{"formula": "gas-phase reaction AlH2(NHtBu) → AlH2 + NHtBu", "xc": "ωB97M(2)//PBE0-D3(BJ)", "remark": "not checked against measurements", "bond dissociation enthalpy, ΔH_298 [kJ mol⁻¹]": 434.2}
{"formula": "gas-phase reaction Ti(OMe)4(NH3) → Ti(OMe)4 + NH3", "xc": "ωB97M(2)//PBE0-D3(BJ)", "remark": "not checked against measurements", "bond dissociation enthalpy, ΔH_298 [kJ mol⁻¹]": 44.0}
{"formula": "gas-phase reaction Cu(tfac)2 → Cu(tfac) + tfac", "case": "tfac: trifluoroacetylacetonato", "xc": "r2SCAN-D4//PBE0-D3(BJ)", "remark": "not checked against measurements", "bond dissociation enthalpy, ΔH_298 [kJ mol⁻¹]": 338.2}
{"formula": "gas-phase reaction SbCl3(NH2Me) → SbCl3 + MeNH2", "xc": "CCSD(T)//PBE0-D3(BJ)", "remark": "not checked against measurements", "bond dissociation enthalpy, ΔH_298 [kJ mol⁻¹]": 50.1}
{"formula": "gas-phase reaction AlEtCl2 → AlCl2 + Et", "xc": "ωB97M(2)//PBE0-D3(BJ)", "remark": "not checked against measurements", "bond dissociation enthalpy, ΔH_298 [kJ mol⁻¹]": 330.8}
{"formula": "the gas-phase reaction SnMe2(OH)2 → SnMe2(OH) + OH", "xc": "r2SCAN-D4//PBE0-D3(BJ)", "remark": "not checked against measurements", "bond dissociation enthalpy, ΔH_298 [kJ mol⁻¹]": 380.8}
{"formula": "gas-phase reaction CCl → C + Cl", "xc": "ωB97M(2)//PBE0-D3(BJ)", "bond dissociation enthalpy, ΔH_298 [kJ mol⁻¹]": 396.7}
{"formula": "gas-phase reaction Sc(SiMe3)3 → Sc(SiMe3)2 + SiMe3", "xc": "ωB97M-V//PBE0-D3(BJ)", "remark": "not checked against measurements", "bond dissociation enthalpy, ΔH_298 [kJ mol⁻¹]": 208.6, "G(products) − G(reactants) at 298 K and 1 bar [kJ mol⁻¹]": 153, "G(products) − G(reactants) at 500 K and 1 bar [kJ mol⁻¹]": 113, "G(products) − G(reactants) at 700 K and 1 bar [kJ mol⁻¹]": 72}
{"formula": "gas-phase reaction ZrH(OMe)3 → Zr(OMe)3 + H", "xc": "ωB97M(2)//PBE0-D3(BJ)", "remark": "not checked against measurements", "bond dissociation enthalpy, ΔH_298 [kJ mol⁻¹]": 309.0}
{"formula": "gas-phase reaction Co(vtms)(CO)2(NO) → Co(CO)2(NO) + SiMe3(vinyl)", "case": "vtms: vinyltrimethylsilane", "xc": "PBE0-D3(BJ)", "remark": "this method missed its lab check; the functionals disagree widely", "bond dissociation enthalpy, ΔH_298 [kJ mol⁻¹]": 112.4, "entropy of reaction, ΔS_rxn (T = 298 K, P = 1 bar) [J/(mol K)]": 196}
{"formula": "gas-phase reaction TaCl3(OiPr)2 → TaCl2(OiPr)2 + Cl", "xc": "r2SCAN-D4//PBE0-D3(BJ)", "bond dissociation enthalpy, ΔH_298 [kJ mol⁻¹]": 415.1}
{"formula": "gas-phase reaction SeH(vinyl) → SeH + vinyl", "xc": "r2SCAN-D4//PBE0-D3(BJ)", "remark": "not checked against measurements", "bond dissociation enthalpy, ΔH_298 [kJ mol⁻¹]": 293.0}
{"formula": "gas-phase reaction SbMe2(OEt) → SbMe2 + OEt", "xc": "PBE0-D3(BJ)", "remark": "not checked against measurements", "bond dissociation enthalpy, ΔH_298 [kJ mol⁻¹]": 273.3, "entropy of reaction, ΔS_rxn (T = 298 K, P = 1 bar) [J/(mol K)]": 182}
{"formula": "gas-phase reaction HfCl(NH2)3 → Hf(NH2)3 + Cl", "xc": "CCSD(T)//PBE0-D3(BJ)", "remark": "not checked against measurements", "bond dissociation enthalpy, ΔH_298 [kJ mol⁻¹]": 527.3}
{"formula": "gas-phase reaction Sb(iBu)Cl2 → SbCl2 + iBu", "xc": "r2SCAN-D4//PBE0-D3(BJ)", "bond dissociation enthalpy, ΔH_298 [kJ mol⁻¹]": 217.1}
{"formula": "the gas-phase reaction BMe3(AsH3) → BMe3 + AsH3", "xc": "PBE0-D3(BJ)", "remark": "this method missed its lab check; a ligand is only loosely held", "bond dissociation enthalpy, ΔH_298 [kJ mol⁻¹]": 4.6, "entropy of reaction, ΔS_rxn (T = 298 K, P = 1 bar) [J/(mol K)]": 98}
{"formula": "gas-phase reaction SiI(OMe)3 → Si(OMe)3 + I", "xc": "CCSD(T)//PBE0-D3(BJ)", "bond dissociation enthalpy, ΔH_298 [kJ mol⁻¹]": 349.6}
{"formula": "gas-phase reaction BMe2(dmae) → BMe2 + dmae", "case": "dmae: 2-dimethylaminoethoxo", "xc": "ωB97M(2)//PBE0-D3(BJ)", "remark": "not checked against measurements", "bond dissociation enthalpy, ΔH_298 [kJ mol⁻¹]": 590.9}
{"formula": "gas-phase reaction MoCl5(OMe2) → MoCl5 + Me2O", "xc": "r2SCAN-D4//PBE0-D3(BJ)", "remark": "this method missed its lab check", "bond dissociation enthalpy, ΔH_298 [kJ mol⁻¹]": 60.3}
{"formula": "the gas-phase reaction Ti(OMe)4(SMe2) → Ti(OMe)4 + Me2S", "xc": "ωB97M-V//PBE0-D3(BJ)", "remark": "not checked against measurements", "bond dissociation enthalpy, ΔH_298 [kJ mol⁻¹]": 31.9, "G(products) − G(reactants) at 298 K and 1 bar [kJ mol⁻¹]": -19, "G(products) − G(reactants) at 500 K and 1 bar [kJ mol⁻¹]": -52, "G(products) − G(reactants) at 700 K and 1 bar [kJ mol⁻¹]": -85}
{"formula": "the gas-phase reaction InBr → In + Br", "xc": "CCSD(T)//PBE0-D3(BJ)", "remark": "not checked against measurements; spin-orbit coupling is treated only roughly", "bond dissociation enthalpy, ΔH_298 [kJ mol⁻¹]": 370.6}
{"formula": "gas-phase reaction GaCl2(hmds) → GaCl2 + hmds", "case": "hmds: bis(trimethylsilyl)amido", "xc": "CCSD(T)//PBE0-D3(BJ)", "remark": "not checked against measurements", "bond dissociation enthalpy, ΔH_298 [kJ mol⁻¹]": 398.3}
{"formula": "gas-phase reaction GeH3(NHMe) → GeH3 + NHMe", "xc": "r2SCAN-D4//PBE0-D3(BJ)", "remark": "not checked against measurements", "bond dissociation enthalpy, ΔH_298 [kJ mol⁻¹]": 293.3}
{"formula": "gas-phase reaction SiH4 → SiH3 + H", "xc": "ωB97M-V//PBE0-D3(BJ)", "bond dissociation enthalpy, ΔH_298 [kJ mol⁻¹]": 386.8, "G(products) − G(reactants) at 298 K and 1 bar [kJ mol⁻¹]": 349, "G(products) − G(reactants) at 500 K and 1 bar [kJ mol⁻¹]": 322, "G(products) − G(reactants) at 700 K and 1 bar [kJ mol⁻¹]": 295}
{"formula": "gas-phase reaction ScCl3(SMe2) → ScCl3 + Me2S", "xc": "ωB97M-V//PBE0-D3(BJ)", "remark": "not checked against measurements", "bond dissociation enthalpy, ΔH_298 [kJ mol⁻¹]": 127.8, "G(products) − G(reactants) at 298 K and 1 bar [kJ mol⁻¹]": 83, "G(products) − G(reactants) at 500 K and 1 bar [kJ mol⁻¹]": 50, "G(products) − G(reactants) at 700 K and 1 bar [kJ mol⁻¹]": 18}
{"formula": "gas-phase reaction TaF4(NH2) → TaF4 + NH2", "xc": "ωB97M(2)//PBE0-D3(BJ)", "remark": "not checked against measurements", "bond dissociation enthalpy, ΔH_298 [kJ mol⁻¹]": 414.2}
{"formula": "gas-phase reaction Ru(PF3)3 → Ru(PF3)2 + PF3", "xc": "ωB97M-V//PBE0-D3(BJ)", "remark": "this method missed its lab check; a ground state's spin is unsure", "bond dissociation enthalpy, ΔH_298 [kJ mol⁻¹]": 152.7, "G(products) − G(reactants) at 298 K and 1 bar [kJ mol⁻¹]": 103, "G(products) − G(reactants) at 500 K and 1 bar [kJ mol⁻¹]": 67, "G(products) − G(reactants) at 700 K and 1 bar [kJ mol⁻¹]": 32}
{"formula": "gas-phase reaction ReBr → Re + Br", "xc": "PBE0-D3(BJ)", "remark": "a ground state's spin is unsure", "bond dissociation enthalpy, ΔH_298 [kJ mol⁻¹]": 255.1, "entropy of reaction, ΔS_rxn (T = 298 K, P = 1 bar) [J/(mol K)]": 89}
{"formula": "gas-phase reaction SrEt2 → SrEt + Et", "xc": "CCSD(T)//PBE0-D3(BJ)", "remark": "not checked against measurements", "bond dissociation enthalpy, ΔH_298 [kJ mol⁻¹]": 176.5}
{"formula": "gas-phase reaction TeMe(SH) → TeMe + SH", "xc": "r2SCAN-D4//PBE0-D3(BJ)", "remark": "not checked against measurements; spin-orbit coupling is treated only roughly", "bond dissociation enthalpy, ΔH_298 [kJ mol⁻¹]": 216.4}
{"formula": "gas-phase reaction Ga(dmamp) → Ga + dmamp", "case": "dmamp: 1-dimethylamino-2-methyl-2-propoxo", "xc": "ωB97M(2)//PBE0-D3(BJ)", "remark": "not checked against measurements", "bond dissociation enthalpy, ΔH_298 [kJ mol⁻¹]": 437.9}
{"formula": "the gas-phase reaction GaMe2(SMe) → GaMe2 + SMe", "xc": "r2SCAN-D4//PBE0-D3(BJ)", "remark": "not checked against measurements", "bond dissociation enthalpy, ΔH_298 [kJ mol⁻¹]": 337.8}